When yttrium lutetium tantalum oxide (Y5LuTa2O14) (C2/m) is calculated with mBJ, the hole mass (harmonic mean over directions) is 2.857 m_e.